Calculated properties

With DFT (PBE), we obtain for a neutral P vacancy (next to 1 Al, 1 Ga and 2 In) in InGaAlP3 (space group Cm) (36-atom cell) an average outward relaxation of the first-neighbor shell around the defect of -0.166 Å and a greatest distance moved by any host atom of 0.442 Å.

With DFT (PBEsol), we obtain for neutral V_Te (next to 3 Re) in NbRe3S4Te4 (space group R3m, No. 160) (24-atom simulation cell) an average outward relaxation of the first-neighbor shell around the defect of 0.010 Å and a greatest distance moved by any host atom of 0.065 Å.